formula; symmetry; system; theory; remark; result
bare a-Al2O3 surface; -; "C atom (bonded to 3 H and Al; one of 2 alike) of intact adsorbed AlMe2Cl, at a coverage of 0.90/nm²"; r²SCAN ΔSCF on r²SCAN+rVV10 geometries; "its lab check passed, but had no case like this; one small patch, and a learned potential made the glass; at best metastable, as a reacted form is lower"; E_B(C 1s) (adsorbate-free surface E_vac = 0, calibrated to one experimental line) 288.86 eV
adsorbed Si2Cl6 on amorphous SiO2 at an OH coverage of 4.1 groups per nm²; -; molecular adsorption, coverage 0.69 nm⁻²; ωB97M-V//r²SCAN+rVV10; "the same calculation in r2SCAN+rVV10 missed its lab check; one small patch, and a learned potential made the glass; the surface is metastable, as it has a lower form"; adsorption energy, negative when adsorption is favourable -0.84 eV
amorphous form of InGaZnO4; -; "O atom (bonded to 3 Ga; 2.52 Å from the defect) at an O vacancy (charge 0; the missing O was bonded to 1 Ga and 2 Zn; nearest metals Ga at 1.5 Å, Zn at 1.5 Å, Zn at 2.2 Å, Ga at 3.2 Å and Ga at 3.6 Å)"; r2SCAN; "such values missed their lab check; a learned potential made the glass"; "C_Q(¹⁷O) 3.91 MHz; quadrupolar asymmetry parameter η_Q 0.28"
Pd5 cluster on Cu(100); -; unreacted adsorbed state; RPBE; "the same calculation in r2SCAN+rVV10 missed its lab check; a larger cell may hold a lower, longer shape; rests on an intact structure that is metastable against reacting with the surface"; energy of the heaped or upright form less the flat-lying form 0.66 eV
CH3CH(CH3)NH on Si-terminated CoSi2(111); -; -; rev-vdW-DF2; -; "net atoms-in-molecules (AIM) charge of the adsorbate -0.61 e; ΔWF on adsorption, 1.12 nm² per adsorbate -0.73 eV; highest adsorbate normal-mode frequency (harmonic approximation) 3301 1/cm"
formation of SiH3CH2 and H2O from SiH3CH3 and OH via gas-phase abstraction; -; -; r²SCAN-D4//ωB97X-D3(BJ); the same calculation in ωB97M-V missed its lab check on activation energies; enthalpic barrier at 298 K from infinitely separated reactants along the doublet reaction path -21.1 kJ mol⁻¹
gas-phase reaction MoO2(tBu-amd)2 + H2 → MoO2H(tBu-amd) + HtBu-amd; -; tBu-amd: N,N'-di-tert-butylacetamidinato; ωB97M(2)//PBE0-D3(BJ); not checked against measurements; enthalpy of activation, ΔH‡, at T = 298 K for a single step, with separated reactants as the zero of enthalpy 149.2 kJ mol⁻¹
Ti(N(CH3)2)3Cp adsorbed on N/Ti-terminated TiN(100); -; -; optB88-vdW//rev-vdW-DF2; the same calculation in rev-vdW-DF2 missed its lab check on binding energies; "harmonic ΔG_ads at 200 °C, 10 Pa 0.38 eV; harmonic ΔG_ads at 300 °C, 10 Pa 0.69 eV; harmonic ΔG_ads at 400 °C, 10 Pa 1.00 eV"
amorphous HfO2 with 6.7 OH per nm², after replacing 1.7 OH per nm² by F; -; 1.20 nm² cell; r²SCAN+rVV10; one patch of a glass that a learned potential made; back bonds broken per computational cell 0.0
aqueous-phase hydrolysis of the Si-C linkage by H3O⁺ in the SiF3-CH3 cluster representing a low-κ organosilicate dielectric; -; extra explicit waters: 4, etchant: 1 M, mechanism: associative, path: alternative to the lowest found; LC-ωPBE-D3(BJ)/SMD//B3LYP-D4; "this method missed its lab check; probably too high, as the hydronium must stay beside the bond"; effective activation Gibbs energy at 25 °C (maximum rise above the lowest preceding minimum, reactants included) 172.0 kJ mol⁻¹
CH3CH2CH2(ads) → CH3CHCH2(ads) + H(ads) on NiSi(010) (Ni/Si termination, b < a < c); -; -; r²SCAN+rVV10//rev-vdW-DF2; not checked against measurements; reaction energy for separately adsorbed reactants and products -0.62 eV
α-P2Zn; -; -; RPBE//rev-vdW-DF2; not checked against measurements; formation energy from the elements (from solid Zn and black phosphorus) -0.30 eV atom⁻¹
Si(110), with one H on each top Si atom; -; reaction Si-H* + MoO2Cl2 → Si-MoO2Cl* + HCl (ligand exchange on a hydrogen-ended surface), 1.25 nm² supercell; HSE06-D3(BJ)//r²SCAN+rVV10 with a CCSD(T) cluster correction; not checked against measurements; "E_a from the adsorbed state 1.77 eV; reverse reaction barrier relative to the adsorbed product state 0.98 eV; ΔE‡_overall, largest rise from any state to a subsequent one, desorption step included 1.77 eV"
cleavage of free ZrOF2⁺ into ZrF2 and O with the charge retained on the O fragment; -; -; ωB97M-V//ωB97X-D3(BJ); "not checked against measurements; a ground state's spin is unsure"; energy change on dissociation at 0 K 10.80 eV
polar Pca2₁ phase of Hf0.5Zr0.5O2 with 6.25 cat.% Lu and compensating vacancies on 1.56% of O sites; -; biaxially strained (0%) (001) film, one Hf15Zr15Lu2O63 special quasi-random supercell, monodomain state, direction 1 the long axis and direction 3 the polar axis, with P measured from fluorite; PBEsol; not checked against measurements; "C44 81 GPa; C55 79 GPa; C66 114 GPa"
the gas-phase dissociative ionization e⁻ + GaMe2Et → GaMe2 + C2H5⁺ + 2 e⁻; -; -; B2GP-PLYP-D3(BJ)//ωB97X-D3(BJ); not checked against measurements; thermodynamic threshold (T = 0 K) 11.06 eV
near-interface Sn_In after H addition in a stack of amorphous Al2O3 on (001)-oriented bixbyite In2O3; -; distance to interface 1: 6.6 Å, bixbyite In2O3 side; HISS; "one site in one model; shallow levels aren't counted"; energetically favored defect charge across the full bandgap of bixbyite In2O3 2 e
the reaction Mo(cyclo[CCHCHCHCHCH])* → Mo* + cyclo[CCHCHCHCHCH]* on Mo(111); -; -; rev-vdW-DF2; "this method missed its lab check; no saddle was found on the path"; barrier along the proposed path, relative to the adsorbed reactant 1.13 eV
bare W(110); -; "Cl atom (in Cl3MoO; bonded to Mo, and to 3 W of the surface) of the adsorbed product of the step MoOCl4 → MoOCl3* + Cl*, coverage 0.88 per nm²"; PBEsol ΔSCF on r²SCAN+rVV10 geometries; "not checked against measurements; not fully relaxed in its magnetic state; the product may have lower forms"; Cl 2p3/2 binding energy plus the adsorbate-free surface's work function minus the 2p3/2 binding energy of Cl bonded to Mo in gaseous MoOCl4 -1.20 eV
amorphous InGaZnO_x (In/Ga/Zn molar ratio 1/1/4); -; "O atom (bonded to 1 Ga and 3 Zn; 3.24 Å from the defect) at an O vacancy (charge 0; the missing O was bonded to 1 In, 1 Ga and 2 Zn; nearest metals Ga at 1.6 Å, Zn at 1.7 Å, In at 2.4 Å, Zn at 2.6 Å and Zn at 3.3 Å)"; r2SCAN; "such values missed their lab check; a learned potential made the glass"; "C_Q(¹⁷O) -2.36 MHz; quadrupolar asymmetry parameter η_Q 0.70"
the gas-phase ion-pair formation e⁻ + SeH(tBu) → SeH⁻ + tBu⁺ + e⁻; -; -; CCSD(T)//ωB97X-D3(BJ); not checked against measurements; thermodynamic threshold (T = 0 K) 7.25 eV
adsorbate-free Pt(111); -; one impact of a neutral 6.8 eV Xe atom, incident at 30° from the normal, on a line that passes 0.61 Å from Pt at the top and 0.42 Å from Pt 2.3 Å below the top, slab at 0 K, depths below the host's highest atom, negative above it; r²SCAN molecular dynamics; one trajectory, not a mean; "lattice kinetic energy of the slab at time 118.7 fs 1.72 eV; lattice kinetic energy of the slab at time 160.2 fs 2.14 eV; lattice kinetic energy of the slab at time 196.2 fs 1.90 eV; lattice kinetic energy of the slab at time 232.2 fs 1.37 eV; lattice kinetic energy of the slab at time 268.2 fs 1.38 eV; lattice kinetic energy of the slab at time 304.2 fs 1.70 eV"
aqueous conversion of [La(SO4)(H2O)7]⁺ (capped square antiprismatic, singlet, ligand bound by 2 sulfuryl O) to [La(SO4)(H2O)7]⁺ (square antiprismatic, singlet, ligand bound by 1 sulfuryl O); -; ligand, in any protonation state: sulfate; r²SCAN-D4/SMD//B3LYP-D4 with no outer waters; not checked against measurements; standard Gibbs energy change (ΔG°, 25 °C) 9.2 kJ mol⁻¹
asymmetric 27.8° grain boundary (2 -8 7)/(-10 4 1) (Σ13) in CsCl-type IrAl; -; -; PBEsol; not checked against measurements; grain boundary energy 1.64 J m⁻²
orthorhombic intermetallic Al2Ti; Cmmm; site-exchange disorder, LRO parameter -0.01, ordered = 1, random = 0; PBEsol; -; "smallest nearest-neighbour separation between titanium atoms 2.66 Å; closest Ti···Al contact 2.67 Å; smallest nearest-neighbour separation between aluminum atoms 2.68 Å"
gas-phase dissociative ionization e⁻ + AlCl2(dmp) → AlCl(dmp)⁺ + Cl + 2 e⁻; -; dmp: 3-dimethylaminopropyl; r²SCAN-D4//ωB97X-D3(BJ); not checked against measurements; thermodynamic threshold (T = 0 K) 10.69 eV
the gas-phase dissociative ionization e⁻ + ZnBrI → ZnBr + I⁺ + 2 e⁻; -; -; PBE0-D3(BJ)//ωB97X-D3(BJ); not checked against measurements; thermodynamic threshold (T = 0 K) 13.57 eV
γ''-NbNi3; -; r2SCAN lattice parameters and atomic positions; r²SCAN with spin–orbit coupling + Boltzmann transport with a constant mean free path; the same calculation in r2SCAN missed its lab check; "Hall carrier density at 295 K from the absolute value of the average Hall coefficient 6.79 ×10²² cm⁻³; μ_Hall/ℓ (T = 295 K, MFP ℓ in nm) 0.686 cm²/Vs"
S-substituted GaAs (F-43m, 3.7% S occupancy on the As site, 8.1×10²⁰ cm⁻³); -; periodically doped with neutral impurities, r2SCAN cell parameters from before doping, excluding SOC; HSE06 on r²SCAN geometries; not checked against measurements; "energy of the L valley above the CBM (undoped) 0.405 eV; shift of the L-point conduction band valley relative to E_C after doping 0.142 eV"
cubic SiC (3C, F-43m) doped with 4.5×10²⁰ cm⁻³ As (0.926% of the Si sites); -; periodically doped with neutral impurities, r2SCAN cell parameters from before doping, excluding SOC; TASK on r²SCAN geometries; the same calculation in HSE06 missed its lab check; "Fermi energy E_F above the valence-band maximum (VBM) 2.293 eV; electron optical effective mass 0.309 m_e; bare plasma energy 1.41 eV"
bixbyite In2O3; Ia-3; O-site S (S(O)), spin state with total moment 0 μB for defect charge +4 and 1 μB for defect charge +3, metastable form of the defect at charge +4; r2SCAN; "the same atoms are lower as another defect; one charge is never the lowest (negative U); one charge would lose its carrier to a band; from an extrapolated curve; such values missed their lab check"; "relaxation energy in charge state +4, from the equilibrium geometry of charge state +3 3.00 eV; relaxation energy in charge state +3, from the equilibrium geometry of charge state +4 2.87 eV"
gas-phase abstraction Ni(EtCp)2 + OH → Ni(cyclo[C(CHCH3)CHCHCHCH])(EtCp) + H2O; -; -; transition-state theory with Eckart tunneling on ωB97M-V//ωB97X-D3(BJ); "not checked against measurements; overstated, as the saddle lies below the reactants"; "log10(k_∞/k_coll) at 100 °C -4.7; log10(k_∞/k_coll) at 200 °C -4.8; log10(k_∞/k_coll) at 300 °C -4.8; log10(k_∞/k_coll) at 400 °C -4.8"